According to optB86b-vdW, monoclinic ScSb3SeTe5 (No. 6) has a calculated minimum direct band gap of 0.577 eV.

According to MS-B86bl, trigonal ZrSi2Ge3 (No. 156) (remark: doubtful: the cell isn't fully relaxed) has a near-Fermi-level density of states (DOS, window half-width ≈ 0.4 eV) of 0.342 states/eV per atom.

At the PET-OMat-S (machine-learned potential) level, hexagonal SbCu (No. 194) shows a ΔEf of 0.03 eV per atom.

At the r2SCAN meta-GGA level, tetragonal CuTa2As4 (No. 115) shows a ΔEf of -0.12 eV per atom.

At the DFT (PBEsol) level, RhCu2Al2 (Cm) shows a bulk resistivity at room temperature of 19.1 micro-ohm cm.

According to LAK, orthorhombic Sn3PbS4 (No. 65) has a ΔEf of -0.47 eV per atom.

According to vdW-DF-cx, monoclinic ReBa2H7 (No. 8) has a calculated energy gap of 1.39 eV.

According to r2SCAN meta-GGA, Rb2NaInCl6 (Fm-3m) has a median ħω of optical transitions of 10.19 eV.

At the rev-vdW-DF2 level, C54 Al2Ru (+1% biaxial strain in the (100) plane) shows an atomic volume of 14.2 Å³/atom.

According to r2SCAN meta-GGA, cubic ZnCuNiSc (No. 216) has a near-Fermi-level density of states (DOS, window half-width ≈ 0.2 eV) of 0.545 states/eV per atom, a Fermi velocity averaged over the Fermi surface of 5.587 10⁵ m/s, a free-carrier plasma energy averaged over all directions of 5.859 eV and a ρ × λ (directional average) of 8.519 10⁻¹⁶ Ω m².

According to SevenNet-l3i5 (machine-learned potential), tetragonal ScHg2CuSe4 (No. 82) has a frequency of the lowest Γ-point optical mode (negative values denote imaginary frequencies) of 26.55 cm^-1.

According to DFT (PBEsol), MgAg2SiTe4 (I-42m) (-3% biaxial strain in the (100) plane) has an E(ε) − E(0) of 7.130 meV per atom and an average in-plane stress (tensile positive) of -1.247 GPa.

At the mBEEF level, cubic CoWTa2 (No. 225) shows an atomic volume of 15.3 Å³/atom.

According to r2SCAN meta-GGA, monoclinic ordered SrZn0.5Cd1.5GaSi (No. 5) has a near-Fermi-level density of states (DOS, window half-width ≈ 0.2 eV) of 0.229 states/eV per atom.

According to LAK, CuAu-ordered InCuS2 (No. 115) (remark: doubtful: it includes the strain energy of another functional's geometry) has an energy per atom referenced to the I-42d structure of -0.1 meV per atom.

At the HISS level, trigonal ordered Ba0.5Sr0.5AgAs (No. 164) shows a calculated energy gap of 0.80 eV.

According to HSE12, eta-Ti3N2 (No. 166) (at 15 GPa) has an atomic volume of 10.3 Å³/atom.

At the r2SCAN+rVV10 level, W3Mn (Cmmm) shows a ΔEf of 0.09 eV per atom.

According to AM05, tetragonal ZnMg2O3 (No. 139) (+2.4% uniaxial strain along [110]) has an atomic volume of 9.7 Å³/atom.

According to PET-OMAD-S (machine-learned potential), orthorhombic In4NSb3 (No. 25) has a ΔEf of 0.09 eV per atom.

At the MACE-MPA-0+D3(BJ) (machine-learned potential) level, RbKPtH2 (R3m) shows a ΔEf of -0.27 eV per atom.

At the rVV10 level, monoclinic Sb3GaSeS3Te2 (No. 8) shows a mh* (harmonic average over directions) of 0.454 m_0, a highest Γ-point phonon frequency of the simulation cell of 265.0 cm^-1 and an energy of mixing ΔE_mix (reference states: Sb3GaSe4Te2 and Sb3GaS4Te2, both in space group Cm) of -2.880 meV per atom.

At the DFT-LDA level, V4Rh (C2/m) shows a near-Fermi-level density of states (DOS, window half-width ≈ 0.2 eV) of 0.860 states/eV per atom.

At the rMS-RPBEl level, trigonal Ga2NiRh3 (No. 164) (+1.5% shear strain between [0001] and [11-20]) shows a net magnetization of 0.29 μB/atom.